{"formula": "SrPbCu2O2Se2", "sg": "P3m1, trigonal", "case": "on the lattice of SrPbCu2O2S2", "xc": "HSEsol+SOC", "theoretical band gap [eV]": 0.00}
{"formula": "MgZnO2", "sg": "Cmmm, orthorhombic", "case": "+0.75% biaxial strain in the (001) plane", "xc": "DFT-HSE06", "theoretical band gap [eV]": 3.76, "expt.": "Mg0.5Zn0.5O (alloy): band gap 4.5 eV (film)"}
{"formula": "YAl3O6", "sg": "R3, rhombohedral", "case": "+0.75% uniaxial strain along [0001]", "xc": "DFT-r2SCAN", "theoretical band gap [eV]": 5.94}
{"formula": "tetragonal lead titanium oxide", "sg": "P4mm, tetragonal", "case": "+1.5% uniaxial strain along [110], other dimensions held", "xc": "DFT-PBEsol", "theoretical band gap [eV]": 1.71}
{"formula": "Pb3SnSe4", "sg": "R-3m, rhombohedral", "case": "-1% biaxial strain in the (0001) plane", "xc": "HISS", "theoretical band gap [eV]": 0.38}
{"formula": "InAlN2", "sg": "P3m1, trigonal", "case": "+1.5% uniaxial strain along [0001]", "xc": "DFT-PBEsol", "theoretical band gap [eV]": 0.52, "expt.": "Al0.5In0.5N (alloy, wurtzite, P63mc): optical gap 2.56 eV (film, sputtered on sapphire, degenerate n-type 10^20-10^21 cm-3, Burstein-Moss shifted)"}
{"formula": "HgBe3S2Se2", "sg": "Pmm2, orthorhombic", "xc": "DFT-HSE06", "theoretical band gap [eV]": 2.37}
{"formula": "orthorhombic lanthanum orthotantalate", "case": "+2% uniaxial strain along [010], other dimensions held", "xc": "DFT-HSE06", "theoretical band gap [eV]": 4.99}